Sr₈Fe₂Ru₂O₁₃ in C2/m, at 300 kelvin | r2SCAN+U | phononic part of the thermal conductivity 3.9 W/(m·K) | isotope-pure lattice thermal conductivity (LTC) 3.9 W/(m·K) | κ_lat (grain size 100 nm) 2.8 W/(m·K) | phononic thermal diffusivity 1.6 mm²/s | constant-volume volumetric heat capacity ρc_v 2.38 MJ/(m³ K) | heat-capacity-weighted anharmonic linewidth (% of frequency) 2.5
Ni₃P₂Se₈ in P3̄m1, at 300 kelvin | r2SCAN+rVV10 | phononic part of the thermal conductivity 1.8 W/(m·K) | isotope-pure lattice thermal conductivity (LTC) 1.8 W/(m·K) | κ_lat (grain size 100 nm) 1.2 W/(m·K) | phononic thermal diffusivity 1.1 mm²/s | constant-volume volumetric heat capacity ρc_v 1.60 MJ/(m³ K) | heat-capacity-weighted anharmonic linewidth (% of frequency) 1.4
Nb₅N₆ in P6₃/mcm, at 600 kelvin | r2SCAN meta-GGA (remark: metallic, and in good metals electrons carry most of the heat; by r2SCAN, their part is 4.7 W/(m K) at 300 K; the lattice part leaves out scattering by electrons, so may be too high) | phononic part of the thermal conductivity 5.7 W/(m·K) | isotope-pure lattice thermal conductivity (LTC) 5.7 W/(m·K) | κ_lat (grain size 100 nm) 4.6 W/(m·K) | phononic thermal diffusivity 1.7 mm²/s | constant-volume volumetric heat capacity ρc_v 3.42 MJ/(m³ K) | heat-capacity-weighted anharmonic linewidth (% of frequency) 1.6
InCrTeO₆ in P3̄1c, at 600 kelvin | r2SCAN+U | lattice thermal conductivity (κ_l) along [100] 8.6 W/(m·K) | κ_ph ∥ b 8.6 W/(m·K) | κ_L along c 6.8 W/(m·K)
GaPSeS3 in P1, at 300 K | r2SCAN meta-GGA | phononic part of the thermal conductivity 5.7 W/(m·K) | isotope-pure lattice thermal conductivity (LTC) 5.8 W/(m·K) | κ_lat (grain size 100 nm) 3.5 W/(m·K) | phononic thermal diffusivity 3.8 mm²/s | constant-volume volumetric heat capacity ρc_v 1.50 MJ/(m³ K) | heat-capacity-weighted anharmonic linewidth (% of frequency) 0.92
SrTiO₃ in P2₁/m, at 600 kelvin | r2SCAN meta-GGA | lattice thermal conductivity (κ_l) along [100] 2.3 W/(m·K) | κ_ph ∥ b 4.0 W/(m·K) | κ_L along c 1.9 W/(m·K)
ordered WSe₀.₅S₁.₅ in P6̄m2, at 600 kelvin | r2SCAN+rVV10 | phononic part of the thermal conductivity 48 W/(m·K) | isotope-pure lattice thermal conductivity (LTC) 54 W/(m·K) | κ_lat (grain size 100 nm) 20 W/(m·K) | phononic thermal diffusivity 22 mm²/s | constant-volume volumetric heat capacity ρc_v 2.13 MJ/(m³ K) | heat-capacity-weighted anharmonic linewidth (% of frequency) 0.37
CuGaSnSe₄ in I4̄, at 300 kelvin | r2SCAN+rVV10 | lattice thermal conductivity (κ_l) along [100] 5.0 W/(m·K) | κ_ph ∥ b 5.0 W/(m·K) | κ_L along c 5.8 W/(m·K)
Ag₆TeO₆ in R3̄, at 300 kelvin | r2SCAN meta-GGA | lattice thermal conductivity (κ_l) along [100] 1.3 W/(m·K) | κ_ph ∥ b 1.3 W/(m·K) | κ_L along c 0.86 W/(m·K)
RuOCl₂ in Immm, at 300 kelvin | r2SCAN+rVV10 (remark: These force constants put the top of the spectrum at 860 cm⁻¹, where frozen waves give 912, so the fit is doubtful) | lattice thermal conductivity (κ_l) along [100] 57 W/(m·K) | κ_ph ∥ b 77 W/(m·K) | κ_L along c 2.5 W/(m·K)
Sc₂In₄O₉ in P3̄c1, at 300 kelvin | r2SCAN meta-GGA | lattice thermal conductivity (κ_l) along [100] 10 W/(m·K) | κ_ph ∥ b 10 W/(m·K) | κ_L along c 10 W/(m·K)
BaBiO₂I in Cmcm, at 600 kelvin | r2SCAN meta-GGA | phononic part of the thermal conductivity 1.4 W/(m·K) | isotope-pure lattice thermal conductivity (LTC) 1.4 W/(m·K) | κ_lat (grain size 100 nm) 1.2 W/(m·K) | phononic thermal diffusivity 0.89 mm²/s | constant-volume volumetric heat capacity ρc_v 1.57 MJ/(m³ K) | heat-capacity-weighted anharmonic linewidth (% of frequency) 5.3
In(TeO₃)F in P2₁/c, at 300 kelvin | r2SCAN+rVV10 | phononic part of the thermal conductivity 3.2 W/(m·K) | isotope-pure lattice thermal conductivity (LTC) 3.2 W/(m·K) | κ_lat (grain size 100 nm) 2.4 W/(m·K) | phononic thermal diffusivity 1.4 mm²/s | constant-volume volumetric heat capacity ρc_v 2.31 MJ/(m³ K) | heat-capacity-weighted anharmonic linewidth (% of frequency) 2.4
ordered AlSb₀.₁₂₅As₀.₈₇₅ in F4̄3m, at 600 kelvin | r2SCAN meta-GGA | phononic part of the thermal conductivity 24 W/(m·K) | isotope-pure lattice thermal conductivity (LTC) 24 W/(m·K) | κ_lat (grain size 100 nm) 9.9 W/(m·K) | phononic thermal diffusivity 14 mm²/s | constant-volume volumetric heat capacity ρc_v 1.70 MJ/(m³ K) | heat-capacity-weighted anharmonic linewidth (% of frequency) 0.79
HP-KB₃O₅ in C2/c, at 600 kelvin | r2SCAN meta-GGA | lattice thermal conductivity (κ_l) along [100] 1.9 W/(m·K) | κ_ph ∥ b 2.5 W/(m·K) | κ_L along c 2.8 W/(m·K)
VOBr in Pmmn, at 600 kelvin | r2SCAN+U+rVV10 | lattice thermal conductivity (κ_l) along [100] 6.3 W/(m·K) | κ_ph ∥ b 6.7 W/(m·K) | κ_L along c 0.55 W/(m·K)
rhombohedral LaOF in R3̄m, at 600 kelvin | r2SCAN meta-GGA | lattice thermal conductivity (κ_l) along [100] 4.0 W/(m·K) | κ_ph ∥ b 4.0 W/(m·K) | κ_L along c 2.5 W/(m·K)
Ba2CaAl2P4 in C2/m, at 300 K | r2SCAN+rVV10 | phononic part of the thermal conductivity 3.8 W/(m·K) | isotope-pure lattice thermal conductivity (LTC) 3.9 W/(m·K) | κ_lat (grain size 100 nm) 2.6 W/(m·K) | phononic thermal diffusivity 2.5 mm²/s | constant-volume volumetric heat capacity ρc_v 1.51 MJ/(m³ K) | heat-capacity-weighted anharmonic linewidth (% of frequency) 1.3
Ba₃Fe₂WO₉ in P3̄m1, at 300 kelvin | r2SCAN+U | lattice thermal conductivity (κ_l) along [100] 4.4 W/(m·K) | κ_ph ∥ b 4.4 W/(m·K) | κ_L along c 5.0 W/(m·K)
Bi2Ge2Te5 in R3m, at 300 K | r2SCAN+rVV10 | phononic part of the thermal conductivity 1.4 W/(m·K) | isotope-pure lattice thermal conductivity (LTC) 1.4 W/(m·K) | κ_lat (grain size 100 nm) 1.1 W/(m·K) | phononic thermal diffusivity 1.1 mm²/s | constant-volume volumetric heat capacity ρc_v 1.28 MJ/(m³ K) | heat-capacity-weighted anharmonic linewidth (% of frequency) 1.8
β-FeSe in P4/nmm, at 300 kelvin | r2SCAN+rVV10 | phononic part of the thermal conductivity 6.5 W/(m·K) | isotope-pure lattice thermal conductivity (LTC) 6.6 W/(m·K) | κ_lat (grain size 100 nm) 4.3 W/(m·K) | phononic thermal diffusivity 3.5 mm²/s | constant-volume volumetric heat capacity ρc_v 1.85 MJ/(m³ K) | heat-capacity-weighted anharmonic linewidth (% of frequency) 1.5
SrAl₂Si₂O₈ in P3̄c1, at 600 kelvin | r2SCAN meta-GGA | lattice thermal conductivity (κ_l) along [100] 4.0 W/(m·K) | κ_ph ∥ b 4.0 W/(m·K) | κ_L along c 2.4 W/(m·K)
LiNbO3-type LiTaO₃, at 600 kelvin | r2SCAN meta-GGA | lattice thermal conductivity (κ_l) along [100] 3.0 W/(m·K) | κ_ph ∥ b 3.0 W/(m·K) | κ_L along c 4.0 W/(m·K)
Gd₃Au₃Bi₄ in I4̄3d, at 600 kelvin | r2SCAN+rVV10 | phononic part of the thermal conductivity 0.71 W/(m·K) | isotope-pure lattice thermal conductivity (LTC) 0.71 W/(m·K) | κ_lat (grain size 100 nm) 0.56 W/(m·K) | phononic thermal diffusivity 0.44 mm²/s | constant-volume volumetric heat capacity ρc_v 1.60 MJ/(m³ K) | heat-capacity-weighted anharmonic linewidth (% of frequency) 3.6
Na₅MnO₄ in Pmn2₁, at 300 kelvin | r2SCAN+U | lattice thermal conductivity (κ_l) along [100] 2.4 W/(m·K) | κ_ph ∥ b 1.9 W/(m·K) | κ_L along c 1.9 W/(m·K)
BaMgO₂ in P3₁21, at 600 kelvin | r2SCAN meta-GGA | phononic part of the thermal conductivity 2.3 W/(m·K) | isotope-pure lattice thermal conductivity (LTC) 2.3 W/(m·K) | κ_lat (grain size 100 nm) 1.9 W/(m·K) | phononic thermal diffusivity 1.0 mm²/s | constant-volume volumetric heat capacity ρc_v 2.31 MJ/(m³ K) | heat-capacity-weighted anharmonic linewidth (% of frequency) 5.1
Ga₂(HPO₃)₃ in P6₃/m, at 600 kelvin | r2SCAN meta-GGA | phononic part of the thermal conductivity 1.6 W/(m·K) | isotope-pure lattice thermal conductivity (LTC) 1.6 W/(m·K) | κ_lat (grain size 100 nm) 1.4 W/(m·K) | phononic thermal diffusivity 0.57 mm²/s | constant-volume volumetric heat capacity ρc_v 2.82 MJ/(m³ K) | heat-capacity-weighted anharmonic linewidth (% of frequency) 5.8
Ni₂SiO₄ in Fd3̄m, at 600 kelvin | r2SCAN+U | phononic part of the thermal conductivity 13 W/(m·K) | isotope-pure lattice thermal conductivity (LTC) 13 W/(m·K) | κ_lat (grain size 100 nm) 8.1 W/(m·K) | phononic thermal diffusivity 3.2 mm²/s | constant-volume volumetric heat capacity ρc_v 3.98 MJ/(m³ K) | heat-capacity-weighted anharmonic linewidth (% of frequency) 2.4
mu-Nb₆Co₇, at 300 kelvin | r2SCAN meta-GGA (remark: metallic, and in good metals electrons carry most of the heat; the lattice part leaves out scattering by electrons, so may be too high) | lattice thermal conductivity (κ_l) along [100] 12 W/(m·K) | κ_ph ∥ b 12 W/(m·K) | κ_L along c 9.2 W/(m·K)
PdGeSeS2 in C2/m, at 300 K | r2SCAN+rVV10 | lattice thermal conductivity (κ_l) along [100] 1.8 W/(m·K) | κ_ph ∥ b 35 W/(m·K) | κ_L along c 1.5 W/(m·K)
La2O2Te in P63/mmc, at 300 K | r2SCAN meta-GGA | phononic part of the thermal conductivity 7.2 W/(m·K) | isotope-pure lattice thermal conductivity (LTC) 7.3 W/(m·K) | κ_lat (grain size 100 nm) 4.6 W/(m·K) | phononic thermal diffusivity 4.4 mm²/s | constant-volume volumetric heat capacity ρc_v 1.66 MJ/(m³ K) | heat-capacity-weighted anharmonic linewidth (% of frequency) 2.3
Ba₇Ti(BO₃)₆ in R3̄, at 600 kelvin | r2SCAN meta-GGA | lattice thermal conductivity (κ_l) along [100] 0.78 W/(m·K) | κ_ph ∥ b 0.78 W/(m·K) | κ_L along c 0.88 W/(m·K)